Calculated properties

| Crystal | Symmetry | Theory | Mean plasma frequency [eV] |
|---|---|---|---|
| L10 MnAl | - | r2SCAN, from the Fermi surface | 4.14 |
| orthorhombic Ni5Si | Cmmm | r2SCAN, from the Fermi surface | 4.65 |